First-principles data

Within PET-OMat-S+D3(BJ) (machine-learned potential), Mg5S3SeTe [Imm2] is found to have a lowest optical phonon at the zone centre (negative if imaginary) of 40.97 cm⁻¹.
Within PET-OMat-S (machine-learned potential), Zr₅Al₂C₃ [R3̄m, #166] is found to have a lowest optical phonon at the zone centre (negative if imaginary) of 56.79 cm⁻¹.
Within PBEsol, CuAu-I ordered InGaAs₂ (+1.6% isotropic strain within the (001) plane) is found to have a lowest optical phonon at the zone centre (negative if imaginary) of 58.94 cm⁻¹.
YScGa2N4 [R-3m] was studied in PET-MAD-S 1.6 (machine-learned potential), where its lowest optical phonon at the zone centre (negative if imaginary) equals -119.0 cm⁻¹.
Within PET-MAD-S 1.6 (machine-learned potential), lanthanum niobate [I4₁/a, #88] (pressurized to 3 GPa) is found to have a lowest optical phonon at the zone centre (negative if imaginary) of 74.07 cm⁻¹.
Within PET-OMat-S (machine-learned potential), Cs₂PdC₂ [P3̄m1, #164] is found to have a lowest optical phonon at the zone centre (negative if imaginary) of 25.06 cm⁻¹.
YSc2N3 [P-3m1] was studied in SevenNet-l3i5 (machine-learned potential), where its lowest optical phonon at the zone centre (negative if imaginary) equals 86.74 cm⁻¹.
PbAl₂Te₄ [I422, #97] was studied in PBEsol, where its lowest optical phonon at the zone centre (negative if imaginary) equals -27.55 cm⁻¹.
Within PBEsol, rhombohedral aluminum carbide (+3.6% isotropic strain within the (112̄0) plane) is found to have a lowest optical phonon at the zone centre (negative if imaginary) of 163.5 cm⁻¹.
Within LDA, Co4GeSi3 [R3] (at 8 GPa) is found to have a lowest optical phonon at the zone centre (negative if imaginary) of 194.5 cm⁻¹.
MgZnO₂ [I4₁/amd, #141] (+0.5% strain applied along the [100] axis) was studied in PBEsol, where its lowest optical phonon at the zone centre (negative if imaginary) equals 155.5 cm⁻¹, its mean electronic relative permittivity equals 4.194 and its long-wavelength refractive index (mean over directions) equals 2.048.
SnHfO₄ [Cmmm, #65] was studied in PET-OMat-S+D3(BJ) (machine-learned potential), where its lowest optical phonon at the zone centre (negative if imaginary) equals 59.75 cm⁻¹.